Simulation summary

H<sub>3</sub>O<sub>9</sub>P<sub>3</sub>Sc<sub>2</sub> (space group #62); a fit to the RPA's screening (on r²SCAN's bands); inverse range of the screening: 1.35 Å⁻¹
MgHgS2 (space group I-42d); a fit to the RPA's screening (on r²SCAN's bands); inverse range of the screening: 1.20 Å⁻¹